| Formula | Symmetry | Case | Method | Result |
|---|---|---|---|---|
| TlBi2AuTe4 | R-3m | - | r²SCAN+rVV10 | density ρ 8.82 g/cm³; ΔE vs. competing phases 67 meV/atom; cohesive energy (E_coh) 2.86 eV per atom |
| Bi2Re2O7 | Fd-3m | - | r²SCAN | density ρ 10.43 g/cm³; ΔE vs. competing phases 111 meV/atom; cohesive energy (E_coh) 5.00 eV per atom |
| GeSi | P21, no. 4 | - | r²SCAN | density ρ 3.91 g/cm³; ΔE vs. competing phases 8 meV/atom; cohesive energy (E_coh) 4.27 eV per atom |
| Ta4CrSi3 | I4/mcm | no spin | r²SCAN | density ρ 11.94 g/cm³; cohesive energy (E_coh) 6.71 eV per atom; DOS at E_F 0.638 per eV per atom |
| Au2SnSb (gold tin antimonide) | P4/mmm, no. 123 | - | r²SCAN | density ρ 11.40 g/cm³; ΔE vs. competing phases 30 meV/atom; cohesive energy (E_coh) 3.22 eV per atom; DOS at E_F 0.44 per eV per atom |
| Mg-In compound Mg5In | Cmcm, no. 63 | - | optB86b-vdW | density ρ 2.86 g/cm³; ΔE vs. competing phases 23 meV/atom; DOS at E_F 0.44 per eV per atom |
| KSrLa3Te10 (potassium strontium lanthanum telluride) | I4mm, no. 107 | - | rev-vdW-DF2 | density ρ 6.08 g/cm³; ΔE vs. competing phases 22 meV/atom; DOS at E_F 0.29 per eV per atom |
| Hf3S4 (hafnium sulfide) | Amm2, no. 38 | - | r²SCAN | density ρ 8.20 g/cm³; cohesive energy (E_coh) 6.12 eV per atom; DOS at E_F 0.306 per eV per atom |
| Mg2GaTi9N12 | P-3m1 | - | r²SCAN | density ρ 5.22 g/cm³; ΔE vs. competing phases 71 meV/atom; cohesive energy (E_coh) 6.07 eV per atom; DOS at E_F 0.30 per eV per atom |
| Cu-Zn-Ga compound Cu3Zn2Ga | P4/mmm, no. 123 | - | r²SCAN | density ρ 8.54 g/cm³; ΔE vs. competing phases 40 meV/atom; cohesive energy (E_coh) 2.99 eV per atom; DOS at E_F 0.22 per eV per atom |
| Au3Cr7O12 | P63/mcm | - | r²SCAN+U | density ρ 7.75 g/cm³ |
| Cu2HgTiTe4 | P-42m | - | r²SCAN | density ρ 6.29 g/cm³; cohesive energy (E_coh) 3.18 eV per atom |